DFT results

[r2SCAN+rVV10] pseudomorphic W overlayer on Ag(110), 3 ML: surface work function = 4.40 eV, min. distance, first deposited layer to substrate silver atoms = 2.97 Å, Bader charge per atom in the first layer = 0.25 e, top-layer spin magnetic moment per atom (Hirshfeld, absolute value) = 0.00 μB, surface-layer d-band centre with respect to the Fermi level = 0.10 eV